Calculations on Sc8C5H3 (P-4m2, No. 115) with DFT (PBEsol) yield a rigidity modulus of 90 GPa and a Young's modulus E of 218 GPa.
Calculations on Ti4GeO10 (I41/a) with r2SCAN meta-GGA yield a rigidity modulus of 68 GPa and a Young's modulus E of 182 GPa.
Calculations on Pt5ThSi (P4/mmm, No. 123) with r2SCAN meta-GGA yield a rigidity modulus of 48 GPa and a Young's modulus E of 133 GPa.
Calculations on Tl8Al4Si2Te3Se11 (P1) with r²SCAN+rVV10 yield a rigidity modulus of 8 GPa and a Young's modulus E of 21 GPa.
With r2SCAN meta-GGA, we obtain for Ga2Os (I4/mmm, No. 139) a rigidity modulus of 137 GPa and a Young's modulus E of 337 GPa.
Calculations on Mo3K2Te4 (Pm-3m, No. 221) with r2SCAN meta-GGA yield a rigidity modulus of 7 GPa and a Young's modulus E of 19 GPa.
With r2SCAN meta-GGA, we obtain for NiS (Cmcm) a rigidity modulus of 50 GPa and a Young's modulus E of 131 GPa.
Calculations on BiNaS2 (Fdd2, No. 43) with r2SCAN meta-GGA yield a rigidity modulus of 24 GPa and a Young's modulus E of 56 GPa.
With r²SCAN+rVV10, we obtain for Mo3Hg2I8 (P-1, No. 2) a rigidity modulus of 4 GPa and a Young's modulus E of 11 GPa.
With r2SCAN meta-GGA, we obtain for Ca2ZnSi2O7 (P-421m) a rigidity modulus of 40 GPa and a Young's modulus E of 105 GPa.
With r2SCAN meta-GGA, we obtain for Co3NiIr2 (P-62m) a rigidity modulus of 128 GPa and a Young's modulus E of 330 GPa.
With r2SCAN meta-GGA, we obtain for KHf4Zr2N7 (R-3m) a rigidity modulus of 114 GPa and a Young's modulus E of 287 GPa.
Calculations on Li2LaOs2O7 (Cmc21) with r2SCAN meta-GGA yield a rigidity modulus of 64 GPa and a Young's modulus E of 166 GPa.
With r2SCAN meta-GGA, we obtain for Al2Ta3Ti5B4C4 (P63/mmc, No. 194) a rigidity modulus of 175 GPa and a Young's modulus E of 416 GPa.
Calculations on CuAlTe2 (P21/c) with r²SCAN+rVV10 yield a rigidity modulus of 18 GPa and a Young's modulus E of 46 GPa.
With r²SCAN+rVV10, we obtain for Ba6RuPo2 (Fm-3m) a rigidity modulus of 9 GPa and a Young's modulus E of 23 GPa.
Calculations on Ag2LiSbS4 (I-4, No. 82) with r²SCAN+rVV10 yield a rigidity modulus of 12 GPa and a Young's modulus E of 32 GPa.
Calculations on CdScTeS (I4/mmm) with r2SCAN meta-GGA yield a rigidity modulus of 19 GPa and a Young's modulus E of 50 GPa.
With r²SCAN+rVV10, we obtain for KY2AsTe2 (P-3m1) a rigidity modulus of 29 GPa and a Young's modulus E of 71 GPa.
Calculations on Co3Fe4V (R-3m, No. 166) with r2SCAN meta-GGA yield a rigidity modulus of 110 GPa and a Young's modulus E of 276 GPa.
Calculations on NaCaBiWO6 (R3) with r2SCAN meta-GGA yield a rigidity modulus of 33 GPa and a Young's modulus E of 90 GPa.
With r2SCAN meta-GGA, we obtain for Zn3Ir5Nb5Mg2Sb2 (Imm2, No. 44) a rigidity modulus of 72 GPa and a Young's modulus E of 190 GPa.
Calculations on AlCr4B5 (Cmcm, No. 63) with r2SCAN meta-GGA yield a rigidity modulus of 195 GPa and a Young's modulus E of 458 GPa.
Calculations on GdBi17As6Te18 (P1) with r²SCAN+rVV10 yield a rigidity modulus of 17 GPa and a Young's modulus E of 42 GPa.
With r2SCAN meta-GGA, we obtain for Zn2SiO4 (R-3, No. 148) a rigidity modulus of 36 GPa and a Young's modulus E of 99 GPa.
Calculations on Ba4Sn3O10 (Cmce) with r2SCAN meta-GGA yield a rigidity modulus of 38 GPa and a Young's modulus E of 100 GPa.
With r2SCAN meta-GGA, we obtain for TcGe2 (C2/m, No. 12) a rigidity modulus of 79 GPa and a Young's modulus E of 203 GPa.
Calculations on Tl4BeAl4Si2S13 (I-4c2) with r2SCAN meta-GGA yield a rigidity modulus of 13 GPa and a Young's modulus E of 31 GPa.
Calculations on GeV2O6H2 (Pnma, No. 62) with r2SCAN meta-GGA yield a rigidity modulus of 61 GPa and a Young's modulus E of 158 GPa.
Calculations on Y2Pt (Pnma) with r2SCAN meta-GGA yield a rigidity modulus of 24 GPa and a Young's modulus E of 66 GPa.
Calculations on TiCuSi (P4/nmm) with r2SCAN meta-GGA yield a rigidity modulus of 91 GPa and a Young's modulus E of 228 GPa.
With r2SCAN meta-GGA, we obtain for Ga3MnO6 (P-1, No. 2) a rigidity modulus of 68 GPa and a Young's modulus E of 180 GPa.